Experiment gives TaMoN (P4/nmm) a = 3.081, c = 7.8 Å (Z phase, filled θ-CuTi type). When TaMoN (tantalum molybdenum nitride) in P4/nmm is calculated with DFT (PBE), the a is 3.094 Å, the lattice parameter c is 7.842 Å, the mass density is 12.87 g/cm³, the mean distance to the closest neighbouring atom is 2.194 Å and the shortest interatomic distance d_min is 2.185 Å.

When the (101) surface of Zr2Fe in I4/mcm (6.3 Å film) is calculated with BLYP (remark: doubtful: it includes the strain energy of another functional's geometry), the γ_surf is 1.52 J/m².

In experiments on bulk SZn (zincblende, F-43m), the band gap is 3.66 eV (300 K). We ran WC on a (110)-oriented zincblende SZn surface (7.6 Å thick layer) and found that its theoretical E_gap is 2.41 eV.

We ran DFT (PBEsol) on the (10-10) face of KTlCl2 (potassium thallium chloride) in P-3m1 (11.2 Å thick layer) and found that its electron affinity (EA) is 2.49 eV.